DFT results

At the r2SCAN+rVV10 level, (cyclopentadienyl)trimethoxohafnium adsorbed on amorphous Si3N4 with 4.3 NH2 and 4.3 NH per nm² (1.16 nm² cell) (remark: not checked against measurements; one patch of a glass that a learned potential made; the slab has a lower form) shows a molecular adsorption energy (negative if bound) of -1.32 eV.